Computed values

Compound & Case & Theory & Remark & Result \\
\hline
adsorbed CH3N(CH3)NH on Pt(111) & - & optB88-vdW//rev-vdW-DF2 & the same calculation in rev-vdW-DF2 missed its lab check & formation energy referenced to gas-phase CH4, NH3 and H2 2.11 eV \\
H_i near the interfaces of HfO2 with a SiO2 interlayer on Si(001) & 2.0 Å into the amorphous HfO2 from interface 3, the second interface of SiO2 with HfO2, bonded to 1 O at charge +1, bonded to 2 Hf at charge -1, Fermi level at the VBM of Si, against H2 molecules & HSE06 & one site in one model; its depth differs with its charge; not checked against measurements & E^f (q = -1) 0.78 eV \\
atomic O adsorbed on Si-terminated Mo3Si(110) precovered with 14.8 O per nm² & 1.35 nm² cell & optB88-vdW//rev-vdW-DF2 & the same calculation in rev-vdW-DF2 missed its lab check on clean surfaces; the surface itself rearranges; the layer rearranges into a higher form than its reference, and a lower one may exist; the layer has a lower arrangement that the search missed & formation energy w.r.t. H2O(g) + H2(g) -0.81 eV; E_ads − E_ads(clean surface), positive if weaker -0.05 eV \\
adsorbed Al(CH2CHCH2)(CH3) on Al-terminated NiAl(100) & - & optB88-vdW//rev-vdW-DF2 & the same calculation in rev-vdW-DF2 missed its lab check; some starts fell apart, so it may be short-lived & energy of formation from Al(s), CH4(g) and H2(g) 1.60 eV \\
an O vacancy in amorphous In-W oxide (In:W = 14:1) & mean over sites, Fermi level at the conduction band minimum, against ½O2 & HSE06 & a learned potential made the glass; not checked against measurements; single trapped electrons weren't searched, and may be lower in hybrids & defect formation energy E^f[X^q] for q = +2 2.04 eV \\
adsorbed CH3C(O)CHC(CH2)O on Ir(100) & - & rev-vdW-DF2 & this method missed its lab check & formation energy referenced to gas-phase CH4, H2O and H2 3.65 eV \\
Me-amd adsorbed on Ru(10-15) precovered with 3.0 O per nm² & 1.35 nm² cell, Me-amd: N,N'-dimethylacetamidinate & r2SCAN+rVV10//rev-vdW-DF2 & the same calculation in rev-vdW-DF2 missed its lab check on clean surfaces & formation energy referenced to gas-phase CH4, NH3 and H2 2.62 eV; E_ads − E_ads(clean surface), positive if weaker 0.39 eV \\
adsorbed CH3C(O)2CHC(O)O on Rh(100) & - & optB88-vdW//rev-vdW-DF2 & the same calculation in rev-vdW-DF2 missed its lab check & formation energy referenced to gas-phase CH4, H2O and H2 4.27 eV \\
SiH2Cl adsorbed on Ni/Si-terminated NiSi(111) precovered with 1.9 Me-amd per nm² & 1.54 nm² cell, Me-amd: N,N'-dimethylacetamidinate & r2SCAN+rVV10//rev-vdW-DF2 & the same calculation in rev-vdW-DF2 missed its lab check on clean surfaces; the layer rearranges into a higher form than its reference, and a lower one may exist; the search may have missed a lower arrangement of the layer & formation energy referenced to gas-phase SiH4, HCl and H2 -1.73 eV \\
AlCpCl adsorbed on Al/Cu-terminated θ-CuAl2(101) & - & optB88-vdW//rev-vdW-DF2 & the same calculation in rev-vdW-DF2 missed its lab check & formation energy (reference phases: Al(s), CH4(g), HCl(g), H2(g)) 3.37 eV \\
V_OH defect (one H inside an O vacancy) in a-Ga-Sn-Zn-O with Ga:Sn:Zn = 1:2:4 & averaged over sites, Fermi level at EC, chemical potentials from ½O2 and ½H2 & HSE06 (relaxed in HSE06) & a learned potential made the glass; not checked against measurements; some of its traps are shallow in r2SCAN, and may ionise in a larger cell; at some sites another trap is over 1 eV lower & defect formation energy E^f[X^q] for q = -1 3.82 eV \\
interstitial oxygen close to the interface of SiO2 with the (11-20) face of 4H-SiC & 0.8 Å from interface 1 on the a-SiO2 side, q = +1: 2 Si neighbours, q = -2: 2 Si neighbours, EF = E_VBM(4H-SiC), O2 molecule as reference & HISS & one site in one model; the defect moves or rebonds away from this site; not checked against measurements & E^f (q = 0) 0.52 eV \\